Simulation summary

MACE-MPA-0 (machine-learned potential) gives Sn3Ge8Pb in P3m1 a VRH shear modulus G of 24.76 GPa, a VRH Young's modulus of 64.44 GPa, a single-crystal elastic constant C11 of 86.58 GPa, a single-crystal elastic constant C12 of 41.41 GPa, a single-crystal elastic constant C13 of 30.95 GPa and a single-crystal elastic constant C33 of 106.9 GPa.

PET-OMat-S (machine-learned potential) gives monoclinic Cu2ZnCoMg2 in C2/m a VRH shear modulus G of 46.06 GPa, a VRH Young's modulus of 118.3 GPa, a largest normal-mode wavenumber at the simulation cell's Brillouin-zone center of 312.3 1/cm, a ΔE_mix vs. R-3m Mg2CoZn3 and R-3m Mg2CoCu3 of -18.80 meV/atom, a νH of 0.284 and an aggregate compressional wave velocity VP of 5.152 km/s.

PBEsol gives monoclinic ordered Lu2In0.5Ga0.5N3 in P2/m a VRH shear modulus G of 96.30 GPa, a VRH Young's modulus of 246.6 GPa, a νH of 0.280, an aggregate compressional wave velocity VP of 5.399 km/s and a speed of sound (shear waves, polycrystal) of 2.983 km/s.

PBEsol gives orthorhombic AuCuK2O4 in Amm2 a VRH shear modulus G of 16.04 GPa, a VRH Young's modulus of 41.84 GPa, a νH of 0.304, an aggregate compressional wave velocity VP of 3.542 km/s and a speed of sound (shear waves, polycrystal) of 1.879 km/s.

PBEsol gives tetragonal CaFr2Cl4 in I4/mmm a VRH shear modulus G of 8.56 GPa, a VRH Young's modulus of 22.41 GPa, a single-crystal elastic constant C11 of 42.92 GPa, a single-crystal elastic constant C12 of 7.09 GPa and a single-crystal elastic constant C13 of 9.69 GPa.

PET-MAD-S 1.6 (machine-learned potential) predicts that orthorhombic gallium vanadate in Cmcm has a VRH shear modulus G of 61.53 GPa, a VRH Young's modulus of 155.4 GPa, a νH of 0.263, an aggregate compressional wave velocity VP of 6.557 km/s, a speed of sound (shear waves, polycrystal) of 3.719 km/s and a θD from the mean sound velocity of 545.6 K.

MACE-MPA-0 (machine-learned potential) predicts that rhombohedral CdBaS2O8 in R-3 has a VRH shear modulus G of 22.72 GPa, a VRH Young's modulus of 58.28 GPa, a single-crystal elastic constant C11 of 85.74 GPa, a single-crystal elastic constant C12 of 33.12 GPa, a single-crystal elastic constant C13 of 33.94 GPa and a single-crystal elastic constant C33 of 47.24 GPa.

PBEsol predicts that Li2CdSiSe2Te2 in Fmm2 has a VRH shear modulus G of 12.26 GPa, a VRH Young's modulus of 32.71 GPa, a νH of 0.334, an aggregate compressional wave velocity VP of 3.321 km/s and a speed of sound (shear waves, polycrystal) of 1.659 km/s.